DFT results

Compound  Functional  Energy change from the start [eV]
Si: silicon with 1 Al and 1 F added, in charge state +1, structure 7fee18  r2SCAN meta-GGA  -0.24